Calculations on As_Se in InSiSe3 [P-31m] with HSE06 hybrid DFT yield a transition level ε(3+/1+) measured from the VBM of 0.69 eV, a transition level ε(3+/1+) measured down from the CBM of 0.94 eV, a transition level ε(1+/1-) measured from the VBM of 0.86 eV and a transition level ε(1+/1-) measured down from the CBM of 0.77 eV.
Calculations on O_i in tricadmium silicate [P4/nmm] with HSE06 hybrid DFT yield a transition level ε(1+/0) measured from the VBM of 1.24 eV and a transition level ε(1+/0) measured down from the CBM of 1.27 eV.
With r²SCAN with HSE06 band edges, we obtain for Co_Mg in MgAg2GeO4 [I-4] (remark: further charges may be stable) a transition level ε(1+/0) measured from the VBM of 1.40 eV and a transition level ε(1+/0) measured down from the CBM of 0.58 eV.
With r²SCAN with HSE06 band edges, we obtain for N_O in CuLiO [I4/mmm] a transition level ε(0/1-) measured from the VBM of 1.18 eV and a transition level ε(0/1-) measured down from the CBM of 1.11 eV.
Calculations on Zn on Y's site in cubic Y2O3 [Ia-3] with HSE06 hybrid DFT (remark: the host may rearrange around Zn_Y(+1)) yield a transition level ε(1+/0) measured from the VBM of 0.82 eV and a transition level ε(1+/0) measured down from the CBM of 4.84 eV.
Calculations on a C_O-Si_In pair in c-indium(III) oxide with PBE0 (remark: C_O–Si_In(+5) has rearranged away from the named sites; C_O–Si_In(+5) may not be converged; C_O–Si_In(+4) has rearranged away from the named sites) yield a transition level ε(5+/4+) measured from the VBM of 2.31 eV.
Calculations on F_S in ZnAgPS4 [Pna21] (site 4a at 0.17 0.95 0.85) with HSE06 hybrid DFT yield a transition level ε(1+/1-) measured from the VBM of 2.02 eV and a transition level ε(1+/1-) measured down from the CBM of 1.37 eV.
With r²SCAN+rVV10 with HSE06 band edges, we obtain for Fe_In in chalcopyrite In0.5Al0.5As [I-42d] a transition level ε(0/1-) measured from the VBM of 0.93 eV and a transition level ε(0/1-) measured down from the CBM of 0.71 eV.